compound	space group	case	experiment	functional	result
Cu2CdTiS4 (copper cadmium titanium sulfide)	No. 121	-0.75% (110) biaxial strain	-	PET-MAD-S 1.6 (machine-learned potential)	lowest optical phonon at the zone centre (negative if imaginary) 56.90 cm⁻¹
Al6N5P	No. 8	-	-	r2SCAN	volume 12 Å³ per atom
rock salt gallium monophosphide	-	at p = 1.5 GPa	GaP (F-43m) at ambient pressure: density = 4.13 g/cm³ (theoretical density)	r2SCAN+rVV10	density 5.114 g/cm³; mean distance to the nearest neighbour 2.538 Å; shortest distance from Ga to another atom 2.538 Å
Li2O6SnTe	No. 146	-	-	r2SCAN	formation energy -1.8 eV per atom
C4Si3Ta	No. 156	-	-	PW91	formation energy -0.1 eV per atom
ZrTiSi2	Pmm2	-	-	LDA	formation energy -0.6 eV per atom
HgZnS2 (mercury zinc sulfide)	No. 156	+1.5% axial strain in the [11-20] direction	-	Stillinger-Weber (force field)	energy relative to the unstrained cell 1.344 meV/atom; uniaxial stress, positive in tension 1.274 GPa
W2TaReS8 (tungsten tantalum rhenium sulfide)	No. 187	+2% axial strain in the [11-20] direction	-	r2SCAN+D3(BJ)	volume 18 Å³ per atom
ZnMn2O4	Imma	+0.5% biaxial strain in the (001) plane	-	PBE	largest spin moment on one atom 4.076 μB
MoS2Se2W	No. 187	-0.75% (0001) biaxial strain	-	LDA	electron effective mass 0.46 electron masses
MnFeCo2Ni4	P-4m2	-	-	RPBE	density of states within about 0.2 eV of the Fermi level 0.905 states/eV per atom; spin polarisation near the Fermi level -35.75 %; largest spin moment on one atom 3.249 μB
ZrNBr (zirconium nitride bromide)	-	atomically thin sheet, +1% equibiaxial in-plane strain	-	PBEsol	ionization energy 6.4 eV